DFT results

Crystal; Symmetry; Case; Method; Remark; Calculated maximum gap around the Fermi energy [eV]
Mg₆SnO₈; Fm3̄m, No. 225; Au_Mg center, 1-in-24 replacement; mBEEF; doubtful; 1.938